DFT results

NaAgCdSiTe4 [I-4] | GGA-PBEsol | single-crystal elastic constant C11 49.33 GPa | single-crystal elastic constant C12 32.49 GPa | single-crystal elastic constant C13 29.92 GPa | single-crystal elastic constant C33 33.09 GPa | single-crystal elastic constant C44 -0.04 GPa
Rb$_{3}$RhF$_{6}$ [R$\bar{3}$] | PET-MAD-S 1.6 (machine-learned potential) | single-crystal elastic constant C11 55.76 GPa | single-crystal elastic constant C12 38.13 GPa | single-crystal elastic constant C13 26.90 GPa | single-crystal elastic constant C33 44.88 GPa | single-crystal elastic constant C44 5.50 GPa | maximum zone-centre vibrational frequency of the computational cell 520.9 1/cm
WRuAg$_{2}$ [I$\bar{4}$m2] | GGA-PBEsol (remark: doubtful: the cell is unstable against strain in DFT) | single-crystal elastic constant C11 224.7 GPa | single-crystal elastic constant C12 265.7 GPa | single-crystal elastic constant C13 187.9 GPa | single-crystal elastic constant C33 344.1 GPa | single-crystal elastic constant C44 73.33 GPa
CuNbO$_{3}$ [R$\bar{3}$] | GGA-PBEsol (remark: doubtful: the cell is unstable against strain in DFT) | single-crystal elastic constant C11 237.5 GPa | single-crystal elastic constant C12 151.2 GPa | single-crystal elastic constant C13 76.88 GPa | single-crystal elastic constant C33 142.7 GPa | single-crystal elastic constant C44 -7.20 GPa
In$_{4}$BAs$_{3}$Sb$_{2}$ [R3m] | PET-OMat-S (machine-learned potential) | single-crystal elastic constant C11 46.99 GPa | single-crystal elastic constant C12 47.82 GPa | single-crystal elastic constant C13 30.72 GPa | single-crystal elastic constant C33 96.80 GPa | single-crystal elastic constant C44 18.14 GPa
Cu$_{2}$Co [P$\bar{3}$m1] | r²SCAN (remark: doubtful) | single-crystal elastic constant C11 250.0 GPa | single-crystal elastic constant C12 94.72 GPa | single-crystal elastic constant C13 78.18 GPa | single-crystal elastic constant C33 364.8 GPa | single-crystal elastic constant C44 19.02 GPa
CaAu2In2 [I4/mmm] | PET-OMat-S (machine-learned potential) | single-crystal elastic constant C11 50.14 GPa | single-crystal elastic constant C12 68.77 GPa | single-crystal elastic constant C13 54.29 GPa | single-crystal elastic constant C33 88.84 GPa | single-crystal elastic constant C44 11.40 GPa
K2LiSb [F-43m] | HSE (remark: doubtful: the cell is unstable against strain in DFT) | single-crystal elastic constant C11 33.76 GPa | single-crystal elastic constant C12 16.93 GPa | single-crystal elastic constant C44 -8.39 GPa
V$_{3}$In [Pm$\bar{3}$n] | r²SCAN (remark: doubtful: the cell is unstable against strain in DFT) | single-crystal elastic constant C11 174.7 GPa | single-crystal elastic constant C12 158.4 GPa | single-crystal elastic constant C44 -18.78 GPa
Ag3AuSe2 [R32] | PET-OMAD-S+D3(BJ) (machine-learned potential) | single-crystal elastic constant C11 93.56 GPa | single-crystal elastic constant C12 85.81 GPa | single-crystal elastic constant C13 29.19 GPa | single-crystal elastic constant C33 92.09 GPa | single-crystal elastic constant C44 -3.49 GPa
NaBrF$_{2}$ [P6$_{3}$/mmc] | HSE (remark: doubtful: the cell is unstable against strain in DFT) | single-crystal elastic constant C11 36.89 GPa | single-crystal elastic constant C12 12.74 GPa | single-crystal elastic constant C13 18.87 GPa | single-crystal elastic constant C33 71.36 GPa | single-crystal elastic constant C44 -2.76 GPa
Rb$_{2}$NbF$_{4}$ [I4/mmm] | GGA-PBEsol (remark: doubtful: the cell is unstable against strain in DFT) | single-crystal elastic constant C11 107.8 GPa | single-crystal elastic constant C12 30.49 GPa | single-crystal elastic constant C13 22.89 GPa | single-crystal elastic constant C33 64.70 GPa | single-crystal elastic constant C44 -59.61 GPa
BePb$_{2}$SSe$_{2}$ [P$\bar{3}$m1] | MACE-MPA-0 (machine-learned potential) | single-crystal elastic constant C11 19.52 GPa | single-crystal elastic constant C12 94.76 GPa | single-crystal elastic constant C13 43.44 GPa | single-crystal elastic constant C33 116.8 GPa | single-crystal elastic constant C44 15.73 GPa
MnInSn [I4mm] | GGA-PBEsol (remark: doubtful: the cell is unstable against strain in DFT) | single-crystal elastic constant C11 92.45 GPa | single-crystal elastic constant C12 45.94 GPa | single-crystal elastic constant C13 51.05 GPa | single-crystal elastic constant C33 67.43 GPa | single-crystal elastic constant C44 -58.65 GPa
RhIn$_{6}$ [P4/mmm] | SevenNet-0 (machine-learned potential) (remark: doubtful: it relaxed to a cell whose proportions differ from the given one's by over 8%) | single-crystal elastic constant C11 66.61 GPa | single-crystal elastic constant C12 48.34 GPa | single-crystal elastic constant C13 43.88 GPa | single-crystal elastic constant C33 57.81 GPa | single-crystal elastic constant C44 -5.24 GPa
ZrVI$_{6}$ [P$\bar{3}$1m] | PET-OMat-S+D3(BJ) (machine-learned potential) (remark: not the ground state) | single-crystal elastic constant C11 28.89 GPa | single-crystal elastic constant C12 3.57 GPa | single-crystal elastic constant C13 1.95 GPa | single-crystal elastic constant C33 44.27 GPa | single-crystal elastic constant C44 -0.83 GPa
Ge$_{7}$S$_{2}$SeTe$_{4}$ [R3m] | GGA-PBEsol (remark: doubtful: the cell is unstable against strain in DFT) | single-crystal elastic constant C11 110.3 GPa | single-crystal elastic constant C12 25.99 GPa | single-crystal elastic constant C13 27.87 GPa | single-crystal elastic constant C33 54.18 GPa | single-crystal elastic constant C44 -5.33 GPa
zeta-Ti$_{4}$N$_{3}$ | GGA-PBEsol (remark: doubtful: the cell is unstable against strain in DFT) | single-crystal elastic constant C11 474.6 GPa | single-crystal elastic constant C12 124.5 GPa | single-crystal elastic constant C13 125.7 GPa | single-crystal elastic constant C33 451.6 GPa | single-crystal elastic constant C44 -147.9 GPa
CaCu5Si [P4/mmm] | GGA-PBEsol (remark: doubtful: the cell is unstable against strain in DFT) | single-crystal elastic constant C11 169.3 GPa | single-crystal elastic constant C12 44.26 GPa | single-crystal elastic constant C13 86.87 GPa | single-crystal elastic constant C33 86.21 GPa | single-crystal elastic constant C44 -32.37 GPa
YCuSe2 [R-3m] | MACE-MPA-0 (machine-learned potential) | single-crystal elastic constant C11 55.60 GPa | single-crystal elastic constant C12 25.03 GPa | single-crystal elastic constant C13 40.67 GPa | single-crystal elastic constant C33 146.6 GPa | single-crystal elastic constant C44 -1.70 GPa
SnHg2ZnS4 [I-42m] | GGA-PBEsol (remark: doubtful: the cell is unstable against strain in DFT) | single-crystal elastic constant C11 73.44 GPa | single-crystal elastic constant C12 57.63 GPa | single-crystal elastic constant C13 50.39 GPa | single-crystal elastic constant C33 55.89 GPa | single-crystal elastic constant C44 0.19 GPa
Ag$_{4}$RhNi [I422] | PET-OMat-S (machine-learned potential) | single-crystal elastic constant C11 112.5 GPa | single-crystal elastic constant C12 115.5 GPa | single-crystal elastic constant C13 78.39 GPa | single-crystal elastic constant C33 183.4 GPa | single-crystal elastic constant C44 28.78 GPa
W$_{2}$NiSi [P4/mmm] | GGA-PBEsol (remark: doubtful: the cell is unstable against strain in DFT) | single-crystal elastic constant C11 269.0 GPa | single-crystal elastic constant C12 345.3 GPa | single-crystal elastic constant C13 201.4 GPa | single-crystal elastic constant C33 346.6 GPa | single-crystal elastic constant C44 107.5 GPa
LiAgAl$_{2}$ [P4/mmm] | PET-OMat-S (machine-learned potential) (remark: doubtful: the cell is unstable against strain in DFT) | single-crystal elastic constant C11 50.62 GPa | single-crystal elastic constant C12 73.03 GPa | single-crystal elastic constant C13 54.98 GPa | single-crystal elastic constant C33 106.7 GPa | single-crystal elastic constant C44 49.15 GPa
CuAgCl$_{2}$ [P$\bar{4}$m2] | PET-MAD-S 1.6 (machine-learned potential) | single-crystal elastic constant C11 49.21 GPa | single-crystal elastic constant C12 34.56 GPa | single-crystal elastic constant C13 46.47 GPa | single-crystal elastic constant C33 60.29 GPa | single-crystal elastic constant C44 -1.65 GPa
BaSbSi [P$\bar{6}$m2] | PET-OMat-S (machine-learned potential) | single-crystal elastic constant C11 53.29 GPa | single-crystal elastic constant C12 61.42 GPa | single-crystal elastic constant C13 8.77 GPa | single-crystal elastic constant C33 44.55 GPa | single-crystal elastic constant C44 19.63 GPa
InAuSb$_{2}$ [P3m1] | PET-OMAD-S (machine-learned potential) | single-crystal elastic constant C11 43.59 GPa | single-crystal elastic constant C12 47.29 GPa | single-crystal elastic constant C13 51.09 GPa | single-crystal elastic constant C33 83.62 GPa | single-crystal elastic constant C44 6.48 GPa
Mg3BeAs2O [P4/mmm] | MACE-MPA-0 (machine-learned potential) | single-crystal elastic constant C11 65.94 GPa | single-crystal elastic constant C12 29.59 GPa | single-crystal elastic constant C13 28.86 GPa | single-crystal elastic constant C33 166.2 GPa | single-crystal elastic constant C44 -10.90 GPa
AgCuSn$_{2}$ [P4/mmm] | GGA-PBEsol | single-crystal elastic constant C11 93.92 GPa | single-crystal elastic constant C12 74.45 GPa | single-crystal elastic constant C13 69.68 GPa | single-crystal elastic constant C33 109.9 GPa | single-crystal elastic constant C44 -2.27 GPa
SrTiIrIn [F-43m] | PET-OMat-S (machine-learned potential) (remark: doubtful: the cell is unstable against strain in DFT) | single-crystal elastic constant C11 124.6 GPa | single-crystal elastic constant C12 85.59 GPa | single-crystal elastic constant C44 -23.98 GPa
RbRaF6 [Pm-3] | PET-MAD-S 1.6 (machine-learned potential) | single-crystal elastic constant C11 34.52 GPa | single-crystal elastic constant C12 42.64 GPa | single-crystal elastic constant C44 29.86 GPa
CdAl$_{2}$Te$_{4}$ [P4/nbm] | optPBE-vdW | single-crystal elastic constant C11 -730.1 GPa | single-crystal elastic constant C12 782.8 GPa | single-crystal elastic constant C13 14.40 GPa | single-crystal elastic constant C33 70.27 GPa | single-crystal elastic constant C44 -21.66 GPa